{"formula": "Pb4MgS4Se", "sg": "C2/m, monoclinic", "xc": "DFT-HSE06", "E_form [eV per atom]": -0.74}
{"formula": "GaZr3Hf3Sb2", "sg": "P-62m, hexagonal", "xc": "vdW-DF2", "E_form [eV per atom]": -0.39}
{"formula": "Ag3Cu3O2", "sg": "P1, triclinic", "xc": "DFT-HSE06", "E_form [eV per atom]": -0.07}
{"formula": "Ca3Ga2Ge4", "sg": "C2/m", "xc": "r²SCAN+SOC", "remark": "doubtful: it includes the strain energy of another functional's geometry", "E_form [eV per atom]": -0.55}
{"formula": "Sn2TeSe6", "sg": "C2/m", "case": "sheet, 1 layer", "xc": "PET-OMat-S+D3(BJ) (machine-learned potential)", "E_form [eV per atom]": -0.17}
{"formula": "VRbN2", "sg": "Fd-3m, cubic", "xc": "DFT-HSE06", "E_form [eV per atom]": -0.80}
{"formula": "GaPtBa", "sg": "P213, cubic", "xc": "DFT-HSE06", "remark": "doubtful: it includes the strain energy of another functional's geometry", "E_form [eV per atom]": -0.91}
{"formula": "Sn4Si3Ge5", "sg": "Cm", "xc": "AM05", "remark": "doubtful: it includes the strain energy of another functional's geometry", "E_form [eV per atom]": 0.09}
{"formula": "VZrTe4", "sg": "P2/m, monoclinic", "xc": "r²SCAN+rVV10", "remark": "doubtful: it includes the strain energy of another functional's geometry", "E_form [eV per atom]": -0.73}
{"formula": "AgC2S2O6F6", "sg": "P-1, triclinic", "xc": "r²SCAN+rVV10", "E_form [eV per atom]": -1.40}
{"formula": "Ga2Cu3Pd4", "sg": "P-3m1, trigonal", "xc": "PET-OMat-S (machine-learned potential)", "E_form [eV per atom]": -0.41}
{"formula": "Pd2Cr3V3", "sg": "R32, rhombohedral", "xc": "DFT-PBEsol", "E_form [eV per atom]": 0.01}
{"formula": "Sn4Si9C", "sg": "Cm, monoclinic", "xc": "DFT-HSE06", "E_form [eV per atom]": 0.27}
{"formula": "Ir4Ta4SrBa3", "sg": "I4mm, tetragonal", "xc": "PET-MAD-S 1.6 (machine-learned potential)", "E_form [eV per atom]": -0.42}
{"formula": "Ni3Ge", "sg": "Pmmn, orthorhombic", "xc": "DFT-HSE06", "remark": "doubtful: it includes the strain energy of another functional's geometry", "E_form [eV per atom]": -0.22, "lab value": "Ni3Ge (Pm-3m): formation enthalpy -117 kJ/mol"}
{"formula": "CuAgLi4", "sg": "Amm2, orthorhombic", "xc": "DFT-r2SCAN", "E_form [eV per atom]": -0.03}